DFT results

At the HSE level, boron disulfide (#14) shows a calculated electronic band gap of 3.26 eV.
At the r²SCAN level, TiAlGe (#63) shows an absorption cross section per unit volume of a small sphere in water from 400 to 700 nm of 11 μm²/μm³ and an absorption cross section per unit volume of a small sphere in water from 700 to 1350 nm of 4.5 μm²/μm³.
According to r²SCAN, Ti3FeCo2 (P-3m1) has a stiffness matrix element C11 of 270 GPa, a stiffness matrix element C12 of 91.1 GPa, a stiffness matrix element C13 of 94.7 GPa, a stiffness matrix element C33 of 266 GPa, a stiffness matrix element C44 of 93.2 GPa and a stiffness matrix element C14 of 5.9 GPa.
At the r²SCAN level, ScMnRu2 (#123) shows an avg. Bader vol. (Sc) of 9.2 Å^3, an avg. Bader vol. (Mn) of 11.5 Å^3 and an avg. Bader vol. (Ru) of 19.2 Å^3.
At the r²SCAN level, AcBeGeH (#156) shows a conduction-band effective mass of 0.72 m_0.
According to r²SCAN, Ba2Ir2ZnSn3 (#8) has an atomic volume of 26.0 A^3/atom.
According to HSE, HgICl2 (P-1) has a calculated direct band gap of 0.70 eV, a calculated SOC-corrected band gap of 0.65 eV and a calculated lowest direct bandgap including spin-orbit interaction of 0.67 eV.
At the r²SCAN level, BaBi2Al2O7 (R32) shows an enthalpy of formation of -2.43 eV/atom.